First-principles data

[DD-PBE0 on HSE06 geometries] wurtzite AlN, Ge replacing Al adjacent to a N vacancy, charge +1, spin 1/2, about Cs symmetry, nucleus: N with 4 Al at 1.86 to 1.90 Å, 4.77 Å from the atom with the most spin, mean of 2 alike: ¹⁴N Fermi contact hyperfine constant = 13.7 MHz, ¹⁴N anisotropic hyperfine constant b (A∥ = a + 2b) = 2.11 MHz, C_Q(¹⁴N) = 0.14 MHz, local spin population from Voronoi analysis = 0.045 electrons